When hexagonal Ag6MnO4 (space group P6_3mc, no. 186) is calculated with DFT-r2SCAN, the magnetic moment per atom is 0.19 μB/atom.